First-principles data

Within r2SCAN molecular dynamics, the recoil ejection of WCl from the surface of pristine W(110) after an uptake of 1.2 Cl atoms nm⁻² (collective kick of the WCl unit (shared ligands in) along the surface normal, outward, 10 W–W and 2 Cl–W bonds to the surface, W at −1.91 Å relative to the highest atom, 0.85 nm² cell, 0 K, one 11.95 eV trajectory) is found to have a rise of the WCl (at 175.95 fs) of 3.50 Å, a rise of the WCl (at 242.75 fs) of 4.00 Å and a rise of the WCl (at 349.92 fs) of 4.50 Å.